compound  symmetry  system  theory  remark  result  experimental value
3R-AgGaO2  -  +4.5% shear strain between [11-20] and [0001]  GGA-PBEsol  -  calculated smallest direct gap 1.837 eV  unstrained AgGaO2 (β, cristobalite structure, Pna21): band gap = 2.18 eV
CsRb2AuF4  Imm2  -  HSE  without LO-TO splitting  highest zone-center phonon 323 cm⁻¹  -
trigonal Sb5AlN3P3  P3m1, trigonal  -  sX-LDA  doubtful: the gap is so narrow that the bands may be crossed or inverted  calculated smallest direct gap 0.577 eV  -
hexagonal LaZn2Ga3  P6/mmm, hexagonal  -  BLYP  -  volume 21.1 Å³ per atom  -
tetragonal TaNi2Ga  P4/mmm, tetragonal  -  HSE  -  density of states within about 0.2 eV of the Fermi level 0.521 states/eV per atom; mean Fermi velocity 5.665 10⁵ m/s  -
tetragonal Fr2NbSeCl5  I4mm, tetragonal  +1.5% uniaxial strain along [001]  r²SCAN  without LO-TO splitting  highest zone-center phonon 338 cm⁻¹  -
rhombohedral BeHgMg2S4  R3m, rhombohedral  -  SevenNet-l3i5 (machine-learned potential)  -  volume 21.8 Å³ per atom  -
CdZn2Te3  Cc  -0.75% biaxial strain in the (001) plane  DD-RSH-CAM  -  calculated band gap 2.30 eV  -